At the DD-r2SCAN level, an interstitial yttrium atom in diamond cubic elemental silicon (global-minimum configuration found for each charge state) shows a ΔV_rel (q = +3, EF = EV) of 28.2 Å^3, a relaxation volume for q = +3, EF at the CBM of 20.0 Å^3, a sensitivity of the defect formation energy to biaxial tensile strain in the (001) plane, charge state +3, electron chemical potential at the VBM of -220 meV/% and a ∂E_form/∂ε for [110] uniaxial loading with free lateral relaxation, tensile strain positive, charge +3, Fermi energy at the VBM of -103 meV/%.

At the r2SCAN meta-GGA level, bismuth replacing aluminum in alpha-aluminium oxide [R-3c] (global-minimum configuration found for each charge state) (remark: not checked against measurements) shows a ΔV_rel (q = +2, EF = EV) of 14.2 Å^3, a relaxation volume for q = +2, EF at the CBM of 30.1 Å^3, a sensitivity of the defect formation energy to biaxial tensile strain in the (001) plane, charge state +2, electron chemical potential at the VBM of -215 meV/% and a ∂E_form/∂ε for [100] uniaxial loading with free lateral relaxation, tensile strain positive, charge +2, Fermi energy at the VBM of -76 meV/%.

According to r2SCAN meta-GGA, an interstitial manganese atom in 3C-carborundum [F-43m] (at the global minimum of its migration energy profile) (remark: not checked against measurements) has a ΔV_rel (q = +2, EF = EV) of 12.3 Å^3 and a relaxation volume for q = +2, EF at the CBM of 11.4 Å^3.

At the DFT (PBEsol) level, an interstitial sulfur atom in monoclinic hafnium dioxide (at the global minimum of its migration energy profile) (remark: a rival form or path lies close; not checked against measurements) shows a ΔV_rel (q = +2, EF = EV) of 8.8 Å^3 and a relaxation volume for q = +2, EF at the CBM of 11.8 Å^3.

According to HSE06 hybrid DFT, As on C's site next to a vacancy of C in C [Fd-3m] (in the lowest form on its migration path) (remark: depends on the cell's size; a rival form or path lies close; the same calculation in r2SCAN missed its lab check) has a ΔV_rel (q = -1, EF = EV) of 4.9 Å^3 and a relaxation volume for q = -1, EF at the CBM of 4.1 Å^3.

At the r2SCAN meta-GGA level, an indium vacancy in indium gallium zinc oxide [P2/m] (cation-ordered cell, minimum-energy defect configuration for every charge state) (remark: not checked against measurements) shows a ΔV_rel (q = -3, EF = EV) of -0.2 Å^3, a relaxation volume for q = -3, EF at the CBM of -9.7 Å^3, a sensitivity of the defect formation energy to biaxial tensile strain in the (001) plane, charge state -3, electron chemical potential at the VBM of -59 meV/% and a ∂E_form/∂ε for [100] uniaxial loading with free lateral relaxation, tensile strain positive, charge -3, Fermi energy at the VBM of -2 meV/%.

At the HSE06 hybrid DFT level, an aluminum vacancy paired with an interstitial hydrogen atom in wurtzite aluminium nitride (global-minimum configuration found for each charge state) (remark: not checked against measurements) shows a ΔV_rel (q = -1, EF = EV) of 3.2 Å^3, a relaxation volume for q = -1, EF at the CBM of -3.8 Å^3, a sensitivity of the defect formation energy to biaxial tensile strain in the (001) plane, charge state -1, electron chemical potential at the VBM of -205 meV/%, a dE_f/dε for uniaxial stress ∥ [100] (ε > 0 in tension, q = -1, EF = E_VBM, min. over orientations) of -84 meV/% and a max. dE_f/dε over orientations (uniaxial stress ∥ [100], tensile ε > 0, q = -1, EF = E_VBM) of -67 meV/%.

At the r2SCAN meta-GGA level, technetium replacing gallium in wurtzite gallium mononitride [P6_3mc] (global-minimum configuration found for each charge state) (remark: not checked against measurements) shows a ΔV_rel (q = +1, EF = EV) of 3.9 Å^3, a relaxation volume for q = +1, EF at the CBM of 9.6 Å^3, a sensitivity of the defect formation energy to biaxial tensile strain in the (001) plane, charge state +1, electron chemical potential at the VBM of -129 meV/%, a dE_f/dε for uniaxial stress ∥ [100] (ε > 0 in tension, q = +1, EF = E_VBM, min. over orientations) of -48 meV/% and a max. dE_f/dε over orientations (uniaxial stress ∥ [100], tensile ε > 0, q = +1, EF = E_VBM) of -41 meV/%.

At the HSE06 hybrid DFT level, silicon replacing hafnium in ordered Hf0.5Zr0.5O2 [Pc] (ordered alloy, lowest-energy configuration for each charge state) (remark: not checked against measurements) shows a relaxation volume in charge state 0 of 6.7 Å^3, a slope of the defect formation energy versus biaxial strain in the (001) plane (tensile positive) for charge state 0 of -133 meV/% and a dE_f/dε (uniaxial stress ∥ [100], tensile ε > 0, q = 0) of -67 meV/%.

At the r2SCAN meta-GGA level, P on Mo's site in α-MoSi2 [I4/mmm] (remark: not checked against measurements) shows a relaxation volume ΔV_rel of 7.1 Å^3, a slope of the defect formation energy versus biaxial strain in the (001) plane (tensile positive) of -170 meV/%, a strain sensitivity of the defect formation energy under [100] uniaxial tensile stress, signed minimum over orientations of -102 meV/% and a highest slope of formation energy vs. tensile strain among defect orientations, uniaxial stress along [100] of -27 meV/%.

At the r2SCAN meta-GGA level, fluorine replacing oxygen in bixbyite indium sesquioxide (global-minimum configuration found for each charge state) (remark: not checked against measurements) shows a ΔV_rel (q = +1, EF = EV) of 2.2 Å^3, a relaxation volume for q = +1, EF at the CBM of 7.6 Å^3, a lower bound over defect orientations of the formation energy change per unit tensile biaxial strain in the (001) plane, charge +1, Fermi level at VBM of -28 meV/%, a largest (most positive) strain derivative of the formation energy among defect orientations, (001) biaxial tension, charge state +1, Fermi level at the valence band maximum of -17 meV/%, a dE_f/dε for uniaxial stress ∥ [110] (ε > 0 in tension, q = +1, EF = E_VBM, min. over orientations) of -18 meV/% and a max. dE_f/dε over orientations (uniaxial stress ∥ [110], tensile ε > 0, q = +1, EF = E_VBM) of 2 meV/%.

At the HSE06 hybrid DFT level, tin replacing gallium paired with a gallium vacancy in monoclinic gallia (global-minimum configuration found for each charge state) (remark: not checked against measurements) shows a ΔV_rel (q = -2, EF = EV) of 8.1 Å^3, a relaxation volume for q = -2, EF at the CBM of -6.8 Å^3, a sensitivity of the defect formation energy to biaxial tensile strain in the (001) plane, charge state -2, electron chemical potential at the VBM of -27 meV/% and a ∂E_form/∂ε for [100] uniaxial loading with free lateral relaxation, tensile strain positive, charge -2, Fermi energy at the VBM of -92 meV/%.